O-site vacancy in an amorphous InGaZnO4 model cooled at 3 K/ps by r²SCAN (remark: a learned potential made the glass; not checked against measurements; the RPA puts such levels lower in energy; leaves out sites that trap nothing; some of its traps are shallow in r2SCAN, and may ionise in a larger cell) → standard deviation over sites of the Fermi level at which charge states +2 and 0 have equal formation energy 0.42 eV, std. dev. of ε(+2/0) across sites, each charge state taken after any hop to lower energy 0.33 eV, standard deviation over sites of the +2/0 transition level, both charges at one site 0.37 eV
substitutional nitrogen impurity (N_O) in an amorphous oxide of In and Ga in the atomic ratio 2:1 by DD-PBE0 (remark: a learned potential made the glass; not checked against measurements, and a related check on crystals missed) → standard deviation over sites of the Fermi level at which charge states +1 and -1 have equal formation energy 0.27 eV, standard deviation over sites of the (+1/-1) transition level above the valence band maximum 0.24 eV
interstitial H in amorphous In-Ga-Zn oxide (In:Ga:Zn = 2:1:2) by HSE06 (relaxed in HSE06) (remark: a learned potential made the glass; not checked against measurements; the RPA puts such levels lower in energy; some of its traps are shallow in r2SCAN, and may ionise in a larger cell) → standard deviation over sites of the Fermi level at which charge states +1 and -1 have equal formation energy 0.24 eV, std. dev. of ε(+1/-1) across sites, each charge state taken after any hop to lower energy 0.23 eV
substitutional hydrogen on an oxygen site, H_O, in amorphous indium gallium zinc oxide (In:Ga:Zn = 1:3:6) by HISS (remark: a learned potential made the glass; not checked against measurements; some of its traps are shallow in r2SCAN, and may ionise in a larger cell) → standard deviation over sites of the Fermi level at which charge states +1 and -1 have equal formation energy 0.22 eV, std. dev. of ε(+1/-1) across sites, each charge state taken after any hop to lower energy 0.19 eV
chlorine substituting for oxygen in amorphous indium gallium zinc oxide (In:Ga:Zn = 2:3:1) by HSE06 (remark: a learned potential made the glass; not checked against measurements; some of its traps are shallow in r2SCAN, and may ionise in a larger cell) → standard deviation over sites of the Fermi level at which charge states +1 and -1 have equal formation energy 0.41 eV
V_O+2H complex in a-InGaZnO (In:Ga:Zn = 2:1:1) by HISS (remark: a learned potential made the glass; not checked against measurements) → standard deviation over sites of the Fermi level at which charge states +2 and 0 have equal formation energy 0.20 eV, std. dev. of ε(+2/0) across sites, each charge state taken after any hop to lower energy 0.24 eV
interstitial H in amorphous In-Ga-Zn oxide (In:Ga:Zn = 4:2:3) by HSE06 (relaxed in HSE06) (remark: a learned potential made the glass; not checked against measurements; the RPA puts such levels lower in energy) → standard deviation over sites of the (+1/-1) transition level (only hydride configurations counted for charge -1) 0.22 eV